Computed values

indium(III) antimonide-I, Pd replacing In, substituted fraction x = 1/16 / r²SCAN (remark: doubtful) / energy of substitution 0.98 eV
Sc2Ga3AlN6 (Cmmm) / TM (remark: doubtful: it includes the strain energy of another functional's geometry) / formation energy from the elements -0.87 eV/atom
GaAl3As3Bi (R3m) / DFT-LDA / computed band gap 0.16 eV
Co4PtNi (110) surface (Pmm2), 6.2 Å thick layer / HSE / work function φ 4.63 eV
Ti8C3P2N3 (P-3m1) / MACE-MPA-0 (machine-learned potential) / elastic modulus C44 189.8 GPa / polycrystalline Poisson's ratio ν (Hill average) 0.238
La6BiSe5 (C2/m), Cl substituting for Se (site 1 of 3), 1 in 15 / DFT-LDA (remark: doubtful: it includes the strain energy of another functional's geometry) / energy of substitution 0.42 eV
ordered TiTa0.5Nb1.5 (P-1) / SOGGA / N(E) within ~0.4 eV of EF 1.485 states/eV per atom
ordered SrS0.2Se0.8 (100) surface (I4/mmm), 6.5 Å thick layer / GGA-PBEsol / VBM depth below vacuum 3.70 eV
gamma-trititanium pentaoxide (C2/c) / GFN1-xTB (tight binding) / N(E) within ~0.4 eV of EF 1.381 states/eV per atom
Ti5In (Amm2), (010) surface, 4.4 Å film / DFT-LDA / N(E) within ~0.2 eV of EF 1.722 states/eV per atom
half-Heusler TiPtGe (F-43m), Zr substituting for Pt, 1 in 8 / PBEsol+DMFT / maximum long-time d-shell magnetic moment in the paramagnetic phase 0.404 μ_B / maximum instantaneous local moment of a d shell 1.600 μ_B
AuInBi (11-20) surface (P3m1), 4.7 Å thick layer / WC / work function φ 3.97 eV